Calculated properties

Q: What does optB88-vdW//rev-vdW-DF2 give for the surface reaction NCHCHN_ads → CHCHN_ads + N_ads on NiAl(110), Al/Ni termination (remark: not checked against measurements)?
A: The surface reaction energy ΔE, each adsorbate in its own cell is 0.57 eV.

Task: estimate the rev-vdW-DF2//r2SCAN+rVV10 result for the etch step *CuBr + *Br → CuBr2(g) (the Cu is an adatom, and takes Br from the terrace) on Br-covered Cu(100) (1.0 Br atoms per nm² on the terrace) (1.01 nm² surface cell) (remark: not checked against measurements).
Answer: reaction energy excluding product desorption 0.09 eV

Task: estimate the optB88-vdW//rev-vdW-DF2 result for the elementary step C2* → 2C* on TiN(100) terminated by both N and Ti (remark: not checked against measurements).
Answer: surface reaction energy ΔE, each adsorbate in its own cell 1.16 eV

Task: estimate the optB88-vdW//rev-vdW-DF2 result for the reaction Ti(CH$_2$)* → Ti* + CH$_2$* on Al-terminated Al$_3$Ti(110) (remark: this method puts whole depositions too far uphill; the program warned about an electronic state).
Answer: surface reaction energy ΔE, each adsorbate in its own cell 0.56 eV

Task: estimate the rev-vdW-DF2 result for scission of a ring bond in cyclo[CCCH$_2$CH$_2$CHCCH$_2$CH]*, yielding CCH$_2$CH$_2$CHCCH$_2$CHC*, on Ir(211) (remark: not checked against measurements).
Answer: surface reaction energy ΔE, each adsorbate in its own cell -0.14 eV

Q: What does RPBE//rev-vdW-DF2 give for CH$_2$NH$_2$* → CH$_2$NH* + H* on Mo(110) (remark: not checked against measurements)?
A: The surface reaction energy ΔE, each adsorbate in its own cell is -0.73 eV.

Task: estimate the rev-vdW-DF2//r2SCAN+rVV10 result for the etch step *Ru + *O → RuO(g) (the Ru is an adatom, and takes O from the terrace) on O-covered Ru(0001) (1.0 O atoms per nm² on the terrace) (1.01 nm² surface cell) (remark: not checked against measurements; its electronic state is in doubt; the open-shell product is less sure).
Answer: energy of reaction with the products at infinite separation 5.57 eV, product desorption energy 5.39 eV and energy cost of releasing the gaseous product from its lowest adsorbed form found 5.60 eV

Q: What does r2SCAN+rVV10//rev-vdW-DF2 give for SiF2I2(a) → SiFI2(a) + F(a) on NiSi(111)-Ni/Si (remark: not checked against measurements)?
A: The surface reaction energy ΔE, each adsorbate in its own cell is -1.57 eV.

Q: What does r2SCAN+rVV10//rev-vdW-DF2 give for the elementary step SiClOH* → SiOH* + Cl* on the Ru/Si-terminated (110) surface of RuSi in the CsCl structure type (remark: not checked against measurements)?
A: The surface reaction energy ΔE, each adsorbate in its own cell is 0.43 eV.

Task: estimate the r2SCAN+rVV10 result for the reaction [C2H3O2]* + MoOF4 → F* + [C2H3O2]MoOF3 at a full inhibitor layer of acetic acid (bound by AcOH + OH* → C2H3O2* + H2O; 3.4 per nm²) on amorphous SiO2 with 4.1 OH per nm² (1.45 nm² cell) (remark: not checked against measurements; one patch of a glass that a learned potential made; the slab has a lower form).
Answer: reaction energy before product desorption, relative to the separated reactants -1.26 eV and E(separated products) − E(separated reactants) -0.29 eV

Task: estimate the optB88-vdW//rev-vdW-DF2 result for the decomposition of surface-bound N$_2$H$_4$ to 2 surface-bound NH$_2$ fragments on the Rh(211) facet (remark: not checked against measurements).
Answer: surface reaction energy ΔE, each adsorbate in its own cell -2.12 eV

Task: estimate the rev-vdW-DF2 result for the reaction CH3CHCO* + O* → CH2CHCO* + OH* on Co(0001) (remark: not checked against measurements).
Answer: surface reaction energy ΔE, each adsorbate in its own cell -0.04 eV

Q: What does rev-vdW-DF2//r2SCAN+rVV10 give for the reaction [C4H9O3P]H* + Ru(EtCp)2 → [C4H9O3P]Ru(EtCp)* + EtCpH (Ru(EtCp)2 = bis(ethylcyclopentadienyl)ruthenium) at a full inhibitor layer of butylphosphonic acid (bound by BuPO3H2 + H* → PC4H10O3* + H2; 5.1 per nm²), less one molecule per cell, on H/Si(100)-(2×1) at one H per dimer atom (1.18 nm² supercell) (remark: not checked against measurements)?
A: The reaction energy before product desorption, relative to the separated reactants is 1.91 eV and the E(separated products) − E(separated reactants) is 2.96 eV.

Q: What does RPBE//rev-vdW-DF2 give for the reaction SiBr2CH3* → SiBrCH3* + Br* on Si-terminated TiSi(210) (axes b < c < a) (remark: not checked against measurements)?
A: The surface reaction energy ΔE, each adsorbate in its own cell is -0.11 eV.

Task: estimate the rev-vdW-DF2//r2SCAN+rVV10 result for the reaction O-H* + O-Sn(NMe2)3* → (O)2Sn(NMe2)2* + HNMe2 (later ligand exchange; following O-H* + Sn(NMe2)4 → O-Sn(NMe2)3* + HNMe2; the grafted Sn is bonded to two O of the surface) on amorphous InGaZnO4 with 6.9 OH per nm² (1.16 nm² cell) (remark: not checked against measurements; one patch of a glass that a learned potential made; other bonds change too).
Answer: E$_{rxn}$ to fully separated products 2.15 eV, surface reaction energy excluding product desorption 0.52 eV and desorption energy of the gaseous product 1.63 eV

Task: estimate the optB88-vdW//rev-vdW-DF2 result for the reaction Mo(N(CH3)2)* → Mo(CH3NCH2)* + H* on Si-terminated Mo5Si3(110) (remark: this method puts whole depositions too far uphill).
Answer: surface reaction energy ΔE, each adsorbate in its own cell 0.14 eV